DFT results

formula  space group  system  method  remark  result
aqueous Zr-O scission with H₃PO₄ as the etching species (ZrF₃-OZr(OH)₃ cluster for ZrO₂)  -  extra explicit waters: 3, etchant: 1 M, path: new group binds to the metal first  ωB97M-V/C-PCM//B3LYP-D4  this method missed its lab check; the metal has fewer neighbors than in many solids, so may react far more easily than its film; the metal may hold too few waters; ωB97M-V's barriers on metals are below measured ones; forms with a further bridge, which can be much lower, were left out  Gibbs energy barrier at 25 °C (largest rise from the reactants or any minimum reached first) 76.3 kJ/mol; log10 of the Eyring rate per bond in s⁻¹ (25 °C, 1 mol/L of etchant) -0.6
gas-phase dissociation TiCl(OMe) → Ti(OMe) + Cl  -  -  r2SCAN-D4//ωB97X-D3(BJ)  not checked against measurements; a ground state's spin is unsure  bond dissociation energy at 0 K 5.30 eV
silanol-terminated SiO₂(101) in the α-cristobalite structure, αOH = 4.9 OH/nm² (single silanols only)  -  reaction O-SiH2I* + OH → O-SiH2(OH)* + I (ligand's substitution by a radical; following O-H* + SiH2I2 → O-SiH2I* + HI; the grafted Si is bonded to one O of the surface), 1.63 nm² supercell  RPBE//r2SCAN+rVV10  not checked against measurements  reaction energy (from the separated reactants to the separated products) -2.11 eV; reaction energy (from the separated reactants to the separated products, at the best site found) -2.23 eV; reaction energy (from the separated reactants to the adsorbed products, before desorption) -1.93 eV; desorption energy of the gaseous product -0.18 eV
gaseous Si(OMe)4  -  name: tetramethoxysilane  ωB97M-V//ωB97X-D3(BJ)  -  O 2p share of the orbital emptied by vertical ionization 77 %; H 1s share of the orbital emptied by vertical ionization 14 %; C 2p share of the orbital emptied by vertical ionization 6 %; root-mean-square radius of the orbital emptied by vertical ionization 2.2 Å
Cu₂O(100) with 5.6 bridging OH per 100 Å² (model for the native oxide on copper)  -  reaction C6H11O* + H2O → C6H12O + OH* at a full inhibitor layer of 3-hexyne (bound by hexyne + H* → C6H11*; 2.8 per nm²), surface cell area 1.43 nm²  rev-vdW-DF2//r2SCAN+rVV10  r2SCAN+rVV10 missed its lab check on layers' densities and losses; the reference surface relaxed to a lower form  transition-state energy (relative to the separated reactants) 0.41 eV; reaction energy (from the separated reactants to the adsorbed products) 0.22 eV; reaction energy (from the separated reactants to the separated products) 0.29 eV; desorption energy of the gaseous product 0.08 eV
β-Si3N4  P63/m  interstitial Au, net spin 1 μB at charge -2 and 0 μB at charge -3  r2SCAN + one-dimensional multiphonon theory with HSE06 coupling  one charge is never the lowest (negative U); the repulsion is overstated; depends on where the coupling is taken; such values missed their lab check badly, and real capture can be far faster  direct multiphonon capture cross-section at 300 K (electron capture at charge -2) 1.5e-20 cm²
reaction of SnCl₂ with HCOOH to form Sn(HCOO)Cl and HCl in the gas phase  -  -  r2SCAN-D4//ωB97X-D3(BJ)  -  reaction enthalpy at 298 K -3.2 kJ/mol
polar o-phase (Pca21) Hf₀.₅Zr₀.₅O₂ (101) film with 6 layers of metal ions and vacuum on both sides  -  polar c axis, layer-by-layer Hf/Zr ordering, no adsorbates  PBEsol on r2SCAN+rVV10 geometries  not checked against measurements  energy of the crystal that it was cut from relative to the bulk monoclinic (P21/c) phase 55.2 meV per cation; vacuum level at the polarization's positive face minus that at its negative face -0.80 eV
zinc-blende AlAs  F-43m  As on Al's site, charge +2  r2SCAN meta-GGA  such values missed their lab check  initial-state As 3d binding-energy shift from the perfect crystal (one atom 0.0 Å from the defect's centre) 3.35 eV; initial-state As 3d binding-energy shift from the perfect crystal (mean over 4 atoms 2.5 Å from the defect's centre) 1.61 eV
amorphous In-Ga-Zn oxide (In:Ga:Zn = 2:2:1)  -  In atom (bonded to 5 O; 2.48 Å from the defect) at interstitial H (charge -1; as a hydroxyl; nearest metals In at 2.5 Å, Zn at 2.5 Å, In at 2.9 Å, Zn at 3.0 Å and In at 3.2 Å)  r2SCAN meta-GGA  such values missed their lab check, which had only other elements; a learned potential made the glass; metals trap two of the electrons, and in HSE06 such forms are almost never as stable as charge +1; includes a lasting rearrangement of the glass  quadrupole coupling C_Q of ¹¹⁵In 315 MHz; field-gradient asymmetry η 0.25
Ru₂B₃  P6₃/mmc, No. 194  J ⟂ [-12-10] within the (10-11) surface plane, single crystal, Fuchs-Sondheimer-type diffuse surfaces with p = 0  r2SCAN + a Boltzmann size-effect model  not checked against measurements; its bulk resistivity comes from a calculation that missed its lab check  thin-film resistivity at 295 K (5 nm thick) 21.3 μΩ cm; thin-film resistivity at 295 K (10 nm thick) 14.8 μΩ cm; thin-film resistivity at 295 K (20 nm thick) 11.3 μΩ cm
Y-substituted wurtzite GaN (16.7% cation-site substitution)  -  (0001) epitaxial film, -1% biaxial strain, alloy modeled by one Ga₄₀Y₈N₄₈ SQS, polarization reversal of 48 formula units along the lowest path found without constraints  r2SCAN+rVV10  -  volume per cation site (at the transition state) 24.56 Å³; c/a ratio (at the transition state) 1.650; theoretical band gap (at the transition state) 2.16 eV
reaction Ru(C6H6)(tmm)* + O* → Ru(cyclo[CCHCHCHCHCH])(tmm)* + OH* on Ru(0001)  -  tmm: trimethylenemethane  harmonic transition-state theory on rev-vdW-DF2  this method missed its lab check on barriers  log10 of the forward rate constant in s⁻¹ (200 °C, per site at unit coverages) -2.7; log10 of the forward rate constant in s⁻¹ (300 °C, per site at unit coverages) 0.0; log10 of the forward rate constant in s⁻¹ (400 °C, per site at unit coverages) 1.8; log10 of the backward rate constant in s⁻¹ (300 °C, per site at unit coverages) -21.8
interstitial Na atom in the vicinity of the SiO₂/Si₃N₄ interface  -  2.9 Å into the amorphous SiO2 from interface 2, bonded to 6 O at charge +1  HSE06 hybrid DFT  one site in one model  net spin moment (charge state +1) 0.00 μB; length of the Na atom's shortest bond, to O (charge state +1) 2.372 Å; intrinsic atomic orbital (IAO) charge of the Na atom (charge state +1) 0.84 e
gas-phase reaction MoOBr → MoO + Br  -  -  CCSD(T)//PBE0-D3(BJ)  not checked against measurements  reaction enthalpy at 298 K 405.6 kJ/mol
Mo3Al  Pm-3n  antisite disorder, long-range order parameter 0.00, where 1 is ordered and 0 random  LDA on PBEsol geometries  -  density of states at the Fermi level 0.69 states/(eV atom); energy above the perfect crystal 0.270 eV/atom
the aqueous equilibrium [Ru(H2O)6]³⁺ + C3H5NO2S²⁻ ⇌ [Ru(C3H5NO2S)(H2O)3]⁺ + 3 H2O  -  ligand, in any protonation state: L-cysteinate  r2SCAN-D4/SMD//B3LYP-D4 with no outer waters  the same calculation in ωB97M-V/SMD missed its lab check; the method's mean absolute error on like measurements is 8.8 log units  log10 of the binding constant at 25 °C 65.1
gas-phase dissociative ionization e⁻ + SnHMe → SnH + CH3⁺ + 2 e⁻  -  -  PBE0-D3(BJ)//ωB97X-D3(BJ)  not checked against measurements  thermochemical threshold energy at 0 K 12.25 eV
gaseous BH2Ph  -  name: phenylborane  ωB97M-V//ωB97X-D3(BJ)  -  C 2p share of the extra electron's orbital in the relaxed anion 50 %; B 2p share of the extra electron's orbital in the relaxed anion 48 %; root-mean-square radius of the extra electron's orbital in the relaxed anion 2.4 Å
W(110) (clean surface)  -  reaction MoF6 → MoF5* + F* at a full inhibitor layer of aniline (bound by aniline → C6H6N* + ½ H2; 2.0 per nm²), at a gas pressure of 10 Pa, in a 1.48 nm² simulation cell  transition-state theory on rev-vdW-DF2//r2SCAN+rVV10  not checked against measurements; an unconfirmed saddle; with estimated vibrations  Arrhenius activation energy of the reaction from the adsorbed state (400 °C) 0.36 eV; log10 of the rate constant of the reaction from the adsorbed state in s⁻¹ (400 °C) 10.5; log10 of the reaction probability per collision (400 °C) 0.0
isolated Na atom on suspended pristine single-layer h-BN  -  -  HSE06+rVV10 on r2SCAN+rVV10 geometries  the same calculation in r2SCAN+rVV10 missed its lab check  binding energy (at its deepest site, against the free atom, positive if bound) 0.14 eV; energy relative to the free atom (at the transition state for passing through) 9.59 eV
amorphous In2O3  -  O atom (bonded to 4 In; 3.29 Å from the defect) at an O vacancy holding one H (charge +1; as H on metal; the missing O was bonded to 4 In; nearest metals In at 1.8 Å, In at 2.6 Å, In at 2.6 Å, In at 3.6 Å and In at 3.6 Å)  HSE06 on r2SCAN geometries  such values missed their lab check; a learned potential made the glass; includes a lasting rearrangement of the glass  quadrupole coupling C_Q of ¹⁷O 2.29 MHz
water-induced Ge–Ge bond scission in the GeH(OH)₂-GeH₃ cluster model of germanium in aqueous solution  -  adduct-free direct route in pure H₂O, 3 explicit waters in addition to the reactants  r2SCAN-D4/SMD//B3LYP-D4  this method missed its lab check  Gibbs energy of the reactant complex relative to the separated reactants (25 °C) 7.9 kJ/mol; Gibbs energy of the first transition state relative to the separated reactants (Ge-O forms, Ge-Ge breaks and H transfer, 25 °C) 132.5 kJ/mol; Gibbs energy of the intermediate relative to the separated reactants (with the bond broken and a new group on the center, 25 °C) 123.0 kJ/mol; Gibbs energy of the second transition state relative to the separated reactants (2 H transfers, 25 °C) 120.0 kJ/mol; Gibbs energy of the product complex relative to the separated reactants (25 °C) 6.2 kJ/mol
amorphous gallium zinc oxide with an atomic Ga:Zn ratio of 2:1  -  O atom (bonded to 3 Ga; 3.91 Å from the defect) at an O vacancy holding two H (charge 0; as two H on metals; the missing O was bonded to 3 Ga; nearest metals Ga at 1.6 Å, Ga at 2.2 Å, Ga at 3.1 Å, Zn at 3.2 Å and Ga at 3.3 Å)  HSE06 on r2SCAN geometries  such values missed their lab check; a learned potential made the glass  quadrupole coupling C_Q of ¹⁷O 6.10 MHz